Simulation summary

ZrGeSi [C2/c, no. 15] was studied in DFT-PBEsol, where its lattice constant a equals 5.135 Å, its lattice parameter b equals 8.745 Å, its unit-cell parameter c equals 5.192 Å, its crystal density equals 6.289 g/cc, its nearest-neighbor distance averaged over all atoms equals 2.680 Å and its β (conventional cell) equals 119.6 deg.
Ti substituting for Al in AlF3 [Pm-3m] (1 in 8) was studied in DFT-PBE, where its lattice constant a equals 3.649 Å and its ⟨dNN⟩ (dopant site, 6-fold coordination) equals 1.957 Å.
Within DFT-PBE, Pb substituting for In in InGaAlSb3 [P3m1] (under +1% of biaxial strain in the (0001) plane (on the ordered crystal's own axes), 1 in 4) is found to have a ΔE_sub of 0.80 eV.
Within DFT-PBEsol, C substituting for N (site 2 of 2) in β-Sn3N4 [P63/m] (1 in 16) is found to have a lattice constant a of 8.898 Å, a unit-cell parameter c of 3.427 Å, a ⟨dNN⟩ (dopant site, 3-fold coordination) of 2.101 Å and a per-atom volume change ΔV/V0 of 1.295 %.